Calculated properties

r²SCAN+rVV10 run on ordered In₀.₅Al₀.₅Sb [P4̄m2] finished: ρ = 5.03 g/cm3, energy relative to competing phases = 8 meV per atom, energy of cohesion = 3.19 eV atom⁻¹
r²SCAN+rVV10 run on MgCdO2 [R-3m] finished: ΔHf = -2.1 eV atom⁻¹
r2SCAN run on (331)-oriented Heusler Ni₂ZrIn surface [Fm3̄m], nonmagnetic calculation finished: work function Φ = 3.8 eV
r2SCAN run on zirconium iridium silicide ZrIrSi [Pnma], (100) surface finished: surface energy σ = 2.4 J/m2
r2SCAN run on iron gallium silicide Fe₃Ga₂Si₄ [Cmcm] finished: lowest antisite pair formation energy = 0.23 eV
r2SCAN run on titanium platinum silicide Ti₂PtSi₂ [P4/mbm] finished: net spin moment = 0.0 Bohr magnetons per atom
r2SCAN run on Ca3RhGa3 [Cmcm] finished: ρ = 4.53 g/cm3, energy relative to competing phases = 74 meV per atom, energy of cohesion = 3.45 eV atom⁻¹, total DOS at the Fermi energy = 0.58 per eV per atom
r2SCAN run on (100)-oriented yttrium selenate surface [Pbcn] finished: ionization potential (IP) = 7.8 eV
HSE06 run on MgAl₂GeN₄ [Pmn2₁] finished: V/N = 11 Å³ per atom
r2SCAN run on strontium magnesium germanide SrMg₅Ge₂ [Immm] finished: ΔHf = -0.3 eV atom⁻¹
r2SCAN run on Rb2Pd3Se4 [Fddd] finished: V/N = 27 Å³ per atom
r²SCAN+rVV10 run on Cu₂MgSiSe₃S [Pmn2₁] finished: bulk modulus B = 71 GPa
HSE06 run on NiGeO₃ [R3̄] finished: net spin moment = 0.0 Bohr magnetons per atom
PBEsol run on L12 ScPt3 [Pm-3m], (111) surface finished: surface energy σ = 2.1 J/m2
r2SCAN run on L12 YPd₃ [Pm3̄m] finished: net spin moment = 0.0 Bohr magnetons per atom
r²SCAN+rVV10 run on potassium scandium selenide KScSe₂ [R3̄m] finished: ρ = 3.91 g/cm3, energy relative to competing phases = -141 meV per atom, energy of cohesion = 4.53 eV atom⁻¹
DD-RSH-CAM with spin-orbit coupling run on BaThN2 [P63/mmc] finished: computed band gap = 1.3 eV
PBEsol run on intermetallic Sc₄Sn₃ [I4̄3d] finished: V/N = 23 Å³ per atom
r²SCAN+rVV10 run on potassium tetraiodoaurate [P2₁/c] finished: shear modulus G = 6 GPa, E-modulus = 15 GPa
r²SCAN+rVV10 run on Bi₂₄NbSb₇Se₄₈ [P1] (remark: the magnetic order is undecided) finished: maximum magnetic moment on an individual atom = 1.11 Bohr magnetons, saturation magnetisation μ_0M_s = 0.01 T, FM stabilisation energy against the most favourable competing order = 0.0 meV per magnetic atom
r2SCAN run on intermetallic MnIr₄Ga₃ [Pmmm] finished: ρ = 15.45 g/cm3, energy relative to competing phases = 9 meV per atom, energy of cohesion = 5.49 eV atom⁻¹, total DOS at the Fermi energy = 0.19 per eV per atom
r2SCAN run on intermetallic V₈Co [C2/m] finished: ρ = 6.72 g/cm3, energy relative to competing phases = 14 meV per atom, energy of cohesion = 4.73 eV atom⁻¹, total DOS at the Fermi energy = 1.05 per eV per atom
r2SCAN run on rock-salt cesium fluoride finished: ρ = 4.65 g/cm3, energy of cohesion = 3.64 eV atom⁻¹ [experiment: density = 4.64 g/cm³ (single crystal), cohesive energy = 164.5 kcal/mol]
r2SCAN run on ordered Mg₀.₅Hg₀.₅Te [I4̄2d] finished: ρ = 5.76 g/cm3, energy relative to competing phases = 14 meV per atom, energy of cohesion = 2.29 eV atom⁻¹
r²SCAN+U run on zinc nickel vanadium oxide Zn₇Ni₈VO₁₆ [R3̄m] finished: ΔHf = -1.4 eV atom⁻¹
r2SCAN run on Zr2Zn2In [Cmmm] finished: ρ = 7.53 g/cm3, energy relative to competing phases = -15 meV per atom, energy of cohesion = 3.76 eV atom⁻¹, total DOS at the Fermi energy = 0.45 per eV per atom
r2SCAN run on titanium niobium aluminum carbide TiNb₃Al₂C₂ [P3m1] finished: ρ = 5.85 g/cm3, energy relative to competing phases = 9 meV per atom, energy of cohesion = 6.46 eV atom⁻¹, total DOS at the Fermi energy = 0.38 per eV per atom
r²SCAN+rVV10 run on Al₂GeTe [I4̄2d], neutral Te-site vacancy finished: vacancy-induced change in total magnetic moment = 0.00 Bohr magnetons
RPBE run on (001)-oriented intermetallic Ti₃Tc₂In surface [P4/mmm] finished: RPBE adsorption energy of OH = -1.55 eV, RPBE adsorption energy of Cl = -2.15 eV, Cl adsorption energy minus OH adsorption energy (RPBE) = -0.598 eV
band alignment in G0W0 (on r²SCAN's bands) run on Cs2AgAl3F12 [R-3m], (0001) surface, atoms: as cut finished: G₀W₀ ionisation potential (IP) = 6.75 eV, depth of the G0W0 quasiparticle conduction band edge below the vacuum level = -1.22 eV
r2SCAN run on (116)-oriented intermetallic MnNi₂ surface [I4₁/amd] finished: r2SCAN-calculated hydrogen adsorption energy ΔE_H = -0.68 eV, r2SCAN-calculated chlorine adsorption energy ΔE_Cl = -1.80 eV, difference in adsorption energies (H minus Cl) at the r²SCAN level = 1.12 eV
r²SCAN+rVV10 run on Cu₂MgGeSe₄ [I4̄2m] finished: bulk modulus B = 66 GPa